Computed values

amorphous InGaZnO4, O atom (bonded to 3 In and 1 Zn; 3.18 Å from the defect) at an O vacancy holding two H (charge 0; as two H on metals; the missing O was bonded to 1 Ga and 3 Zn; nearest metals Zn at 1.7 Å, Zn at 1.9 Å, Zn at 2.5 Å, Ga at 3.1 Å and In at 3.4 Å) | HSE06 on r²SCAN geometries (remark: such values missed their lab check; a learned potential made the glass) | ¹⁷O quadrupole coupling constant (C_Q): -3.40 MHz
amorphous In-Ga-Zn oxide (In:Ga:Zn = 1:1:2), O atom (bonded to 2 In and 1 Ga at 1.88 to 2.16 Å), defect-free, quenched sample 3 | r²SCAN with semicore states (remark: such values missed their lab check; a learned potential made the glass) | ¹⁷O quadrupole coupling constant (C_Q): 3.29 MHz